Calculated properties

PBE0 gives carbon substituting for oxygen neighboring the copper interstitial in α-quartz SiO$_2$ in No. 154 (remark: the host may rearrange around C_O–Cu_i(-3); C_O–Cu_i(-3) may not be converged; the host may rearrange around Cu_i(-1)) a binding energy of the complex (> 0 is attractive) for (C$_{\mathrm{O}}$–Cu$_{\mathrm{i}}$)$^{3-}$ formed from C$_{\mathrm{O}}^{2-}$ + Cu$_{\mathrm{i}}^{-}$ of 0.16 eV.
HSE06 gives tin substituting for indium neighboring a zinc-site vacancy in InGaZnO$_4$ in No. 10 (alloy in an ordered configuration) (remark: the host may rearrange around Sn_In–v_Zn(+1); Sn_In–v_Zn can rearrange into a lower defect; the host may rearrange around v_Zn(+1); a lower state of v_Zn(+1) may be missing) a binding energy of the complex (> 0 is attractive) for p-type limit, E$_F$ = E$_v$ of -1.18 eV.
HSE06 gives iron substituting for gallium neighboring tin substituting for gallium in β-Ga$_2$O$_3$ a binding energy of the complex (> 0 is attractive) for (Fe$_{\mathrm{Ga}}$–Sn$_{\mathrm{Ga}}$)$^{+}$ formed from Fe$_{\mathrm{Ga}}^{0}$ + Sn$_{\mathrm{Ga}}^{+}$ of 0.03 eV and a binding energy of the complex (> 0 is attractive) for (Fe$_{\mathrm{Ga}}$–Sn$_{\mathrm{Ga}}$)$^{0}$ formed from Fe$_{\mathrm{Ga}}^{-}$ + Sn$_{\mathrm{Ga}}^{+}$ of 0.46 eV.
HSE06 gives silicon substituting for hafnium neighboring a hafnium-site vacancy in o-HfO$_2$ in No. 29 (remark: the host may rearrange around Si_Hf–v_Hf(-2); v_Hf can rearrange into a lower defect) a binding energy of the complex (> 0 is attractive) for (Si$_{\mathrm{Hf}}$–V$_{\mathrm{Hf}}$)$^{2-}$ formed from Si$_{\mathrm{Hf}}^{0}$ + V$_{\mathrm{Hf}}^{2-}$ of 1.24 eV.
HSE06 predicts that In on Ga's site next to Si on As's site in zinc-blende GaAs in F-43m (remark: In_Ga–Si_As(0) may not be converged) has a binding energy of the complex (> 0 is attractive) for (In$_{\mathrm{Ga}}$–Si$_{\mathrm{As}}$)$^{0}$ formed from In$_{\mathrm{Ga}}^{0}$ + Si$_{\mathrm{As}}^{-}$ + h⁺ of 0.03 eV.
HSE06 gives germanium substituting for silicon neighboring the hydrogen interstitial in beta-Si$_3$N$_4$ (remark: some electrons of Ge_Si–H_i(-3) may be the host's own) a binding energy of the complex (> 0 is attractive) for n-type limit, E$_F$ = E$_c$ of -0.86 eV.
PBE0 gives nitrogen substituting for oxygen neighboring an aluminum-site vacancy in corundum (Al$_2$O$_3$) (remark: N_O–v_Al can rearrange into a lower defect; v_Al can rearrange into a lower defect) a binding energy of the complex (> 0 is attractive) for (N$_{\mathrm{O}}$–V$_{\mathrm{Al}}$)$^{0}$ formed from N$_{\mathrm{O}}^{0}$ + V$_{\mathrm{Al}}^{0}$ of 3.70 eV, a binding energy of the complex (> 0 is attractive) for (N$_{\mathrm{O}}$–V$_{\mathrm{Al}}$)$^{-}$ formed from N$_{\mathrm{O}}^{0}$ + V$_{\mathrm{Al}}^{-}$ of 2.71 eV and a binding energy of the complex (> 0 is attractive) for (N$_{\mathrm{O}}$–V$_{\mathrm{Al}}$)$^{3-}$ formed from N$_{\mathrm{O}}^{0}$ + V$_{\mathrm{Al}}^{3-}$ of 0.20 eV.
r²SCAN gives boron substituting for gallium neighboring tin substituting for gallium in hexagonal GaN a binding energy of the complex (> 0 is attractive) for (B$_{\mathrm{Ga}}$–Sn$_{\mathrm{Ga}}$)$^{+}$ formed from B$_{\mathrm{Ga}}^{0}$ + Sn$_{\mathrm{Ga}}^{+}$ of 0.11 eV.
HSE06 predicts that oxygen substituting for sulfur neighboring rhenium substituting for tungsten in tungstenite (WS$_2$) in No. 194 (remark: the donor level of Re_W is probably too deep) has a binding energy of the complex (> 0 is attractive) for (O$_{\mathrm{S}}$–Re$_{\mathrm{W}}$)$^{+}$ formed from O$_{\mathrm{S}}^{0}$ + Re$_{\mathrm{W}}^{+}$ of -0.25 eV and a binding energy of the complex (> 0 is attractive) for (O$_{\mathrm{S}}$–Re$_{\mathrm{W}}$)$^{0}$ formed from O$_{\mathrm{S}}^{0}$ + Re$_{\mathrm{W}}^{0}$ of -0.16 eV.
HSE06 predicts that carbon substituting for oxygen neighboring nitrogen substituting for oxygen in monoclinic ZrO$_2$ in No. 14 (remark: a level of C_O–N_O may be missing) has a binding energy of the complex (> 0 is attractive) for (C$_{\mathrm{O}}$–N$_{\mathrm{O}}$)$^{2+}$ formed from C$_{\mathrm{O}}^{3+}$ + N$_{\mathrm{O}}^{-}$ of 2.60 eV, a binding energy of the complex (> 0 is attractive) for (C$_{\mathrm{O}}$–N$_{\mathrm{O}}$)$^{+}$ formed from C$_{\mathrm{O}}^{2+}$ + N$_{\mathrm{O}}^{-}$ of 2.43 eV and a binding energy of the complex (> 0 is attractive) for (C$_{\mathrm{O}}$–N$_{\mathrm{O}}$)$^{3-}$ formed from C$_{\mathrm{O}}^{2-}$ + N$_{\mathrm{O}}^{-}$ of -0.40 eV.
HSE06 gives C on N's site next to Zn on Al's site in wurtzite AlN in P63mc a binding energy of the complex (> 0 is attractive) for (C$_{\mathrm{N}}$–Zn$_{\mathrm{Al}}$)$^{0}$ formed from C$_{\mathrm{N}}^{0}$ + Zn$_{\mathrm{Al}}^{0}$ of 1.13 eV, a binding energy of the complex (> 0 is attractive) for (C$_{\mathrm{N}}$–Zn$_{\mathrm{Al}}$)$^{-}$ formed from C$_{\mathrm{N}}^{0}$ + Zn$_{\mathrm{Al}}^{-}$ of 0.56 eV and a binding energy of the complex (> 0 is attractive) for (C$_{\mathrm{N}}$–Zn$_{\mathrm{Al}}$)$^{2-}$ formed from C$_{\mathrm{N}}^{-}$ + Zn$_{\mathrm{Al}}^{-}$ of -0.70 eV.
PBE0 predicts that scandium substituting for hafnium neighboring silicon substituting for hafnium in HfZrO$_4$ in No. 7 (alloy in an ordered configuration) (remark: some electrons of Sc_Hf–Si_Hf(-3) may be the host's own; some electrons of Si_Hf(-2) may be the host's own) has a binding energy of the complex (> 0 is attractive) for (Sc$_{\mathrm{Hf}}$–Si$_{\mathrm{Hf}}$)$^{3-}$ formed from Sc$_{\mathrm{Hf}}^{-}$ + Si$_{\mathrm{Hf}}^{2-}$ of -0.15 eV.
r²SCAN predicts that a vacancy of O next to a vacancy of O in bixbyite In2O3 in Ia-3 has a binding energy of the complex (> 0 is attractive) for (V$_{\mathrm{O}}$–V$_{\mathrm{O}}$)$^{4+}$ formed from V$_{\mathrm{O}}^{2+}$ + V$_{\mathrm{O}}^{2+}$ of -1.21 eV and a binding energy of the complex (> 0 is attractive) for (V$_{\mathrm{O}}$–V$_{\mathrm{O}}$)$^{2+}$ formed from V$_{\mathrm{O}}^{+}$ + V$_{\mathrm{O}}^{+}$ of 0.71 eV.
PBE0 gives germanium substituting for yttrium neighboring silicon substituting for yttrium in cubic Y$_2$O$_3$ in No. 206 a binding energy of the complex (> 0 is attractive) for (Ge$_{\mathrm{Y}}$–Si$_{\mathrm{Y}}$)$^{3+}$ formed from Ge$_{\mathrm{Y}}^{+}$ + Si$_{\mathrm{Y}}^{2+}$ of 0.42 eV, a binding energy of the complex (> 0 is attractive) for (Ge$_{\mathrm{Y}}$–Si$_{\mathrm{Y}}$)$^{2+}$ formed from Ge$_{\mathrm{Y}}^{+}$ + Si$_{\mathrm{Y}}^{+}$ of 0.55 eV, a binding energy of the complex (> 0 is attractive) for (Ge$_{\mathrm{Y}}$–Si$_{\mathrm{Y}}$)$^{0}$ formed from Ge$_{\mathrm{Y}}^{-}$ + Si$_{\mathrm{Y}}^{+}$ of 1.23 eV and a binding energy of the complex (> 0 is attractive) for (Ge$_{\mathrm{Y}}$–Si$_{\mathrm{Y}}$)$^{2-}$ formed from Ge$_{\mathrm{Y}}^{-}$ + Si$_{\mathrm{Y}}^{-}$ of 0.70 eV.
PBE0 predicts that the hydrogen interstitial neighboring the hydrogen interstitial in rhombohedral perovskite LaAlO$_3$ has a binding energy of the complex (> 0 is attractive) for (H$_{\mathrm{i}}$–H$_{\mathrm{i}}$)$^{2+}$ formed from H$_{\mathrm{i}}^{+}$ + H$_{\mathrm{i}}^{+}$ of 0.06 eV and a binding energy of the complex (> 0 is attractive) for (H$_{\mathrm{i}}$–H$_{\mathrm{i}}$)$^{0}$ formed from H$_{\mathrm{i}}^{-}$ + H$_{\mathrm{i}}^{+}$ of 1.93 eV.
HSE06 gives substitutional arsenic neighboring substitutional phosphorus in Si-I a binding energy of the complex (> 0 is attractive) for p-type limit, E$_F$ = E$_v$ of -0.80 eV, a binding energy of the complex (> 0 is attractive) for E$_F$ = E$_v$ + E$_g$/2 of -0.71 eV, a binding energy of the complex (> 0 is attractive) for n-type limit, E$_F$ = E$_c$ of 0.28 eV and a binding energy of the complex (> 0 is attractive) for neutral defects of 0.28 eV.
HSE06 predicts that F on O's site next to a vacancy of O in wurtzite ZnO in P63mc has a binding energy of the complex (> 0 is attractive) for (F$_{\mathrm{O}}$–V$_{\mathrm{O}}$)$^{3+}$ formed from F$_{\mathrm{O}}^{+}$ + V$_{\mathrm{O}}^{2+}$ of -0.82 eV and a binding energy of the complex (> 0 is attractive) for (F$_{\mathrm{O}}$–V$_{\mathrm{O}}$)$^{+}$ formed from F$_{\mathrm{O}}^{+}$ + V$_{\mathrm{O}}^{0}$ of 0.06 eV.
r²SCAN predicts that fluorine substituting for sulfur neighboring tantalum substituting for molybdenum in 2H-MoS$_2$ in No. 194 has a binding energy of the complex (> 0 is attractive) for (F$_{\mathrm{S}}$–Ta$_{\mathrm{Mo}}$)$^{0}$ formed from F$_{\mathrm{S}}^{+}$ + Ta$_{\mathrm{Mo}}^{-}$ of 0.77 eV and a binding energy of the complex (> 0 is attractive) for (F$_{\mathrm{S}}$–Ta$_{\mathrm{Mo}}$)$^{-}$ formed from F$_{\mathrm{S}}^{0}$ + Ta$_{\mathrm{Mo}}^{-}$ of 0.32 eV.
r²SCAN gives beryllium substituting for boron neighboring the hydrogen interstitial in c-BN a binding energy of the complex (> 0 is attractive) for (Be$_{\mathrm{B}}$–H$_{\mathrm{i}}$)$^{0}$ formed from Be$_{\mathrm{B}}^{-}$ + H$_{\mathrm{i}}^{+}$ of 1.72 eV and a binding energy of the complex (> 0 is attractive) for (Be$_{\mathrm{B}}$–H$_{\mathrm{i}}$)$^{2-}$ formed from Be$_{\mathrm{B}}^{-}$ + H$_{\mathrm{i}}^{-}$ of -0.29 eV.
HSE06 gives phosphorus substituting for germanium neighboring the fluorine interstitial in zincblende SiGe in No. 216 (alloy in an ordered configuration) (remark: F_i can rearrange into a lower defect) a binding energy of the complex (> 0 is attractive) for (P$_{\mathrm{Ge}}$–F$_{\mathrm{i}}$)$^{0}$ formed from P$_{\mathrm{Ge}}^{+}$ + F$_{\mathrm{i}}^{-}$ of 0.61 eV.